Simulation summary

## Pd (001)/B2O3 (01−11) (trigonal boria type) interface
r2SCAN+rVV10 results
interface distance d_int: 2.14 Å

## FeSi (100) (P2_13) grown on GeTe (100) (Fm-3m)
r2SCAN+rVV10 with HSE06 band edges results
VBO (FeSi relative to GeTe): -0.88 eV
CBO (FeSi relative to GeTe): 0.29 eV

## I-42d MgSiAs2(110) on Pnma Nd2S3(100)
r2SCAN+rVV10 with HSE06 band edges results
remark: 4f levels left out
VBO (MgSiAs2 relative to Nd2S3): 1.15 eV
CBO (MgSiAs2 relative to Nd2S3): 1.48 eV

## AlF3 (10-14) (R-3c) covered by CuAu3 (110) (Pm-3m)
r2SCAN+rVV10 with HSE06 band edges results
remark: this method failed a lab check: a barrier's change between two metals on one substrate
Schottky barrier Φn: 2.97 eV
Schottky barrier Φp: 7.78 eV

## Ba3P2O8 (0001) (R-3m) grown on La2O2Se (0001) (P-3m1)
r2SCAN+rVV10 with HSE06 band edges results
VBO (Ba3P2O8 relative to La2O2Se): -2.25 eV
CBO (Ba3P2O8 relative to La2O2Se): 1.55 eV

## Y2O3 (110) (Ia-3) covered by WSi2 (101) (I4/mmm)
r2SCAN+rVV10 with HSE06 band edges results
remark: this method failed a lab check: a barrier's change between two metals on one substrate
Schottky barrier Φn: 1.84 eV
Schottky barrier Φp: 3.83 eV

## Pb (111) (Fm-3m) grown on NbN (10-10) (P-6m2)
r2SCAN+rVV10 results
W_sep: 1.26 J m-2
shortest interfacial contact distance: 2.39 Å
contact potential difference Φ(Pb) − Φ(NbN): -1.76 eV

## WTeSe on PtSSe
HSE06 with r2SCAN's spin-orbit shift results
theoretical Eg(PtSSe): 2.111 eV
theoretical Eg(WTeSe): 1.493 eV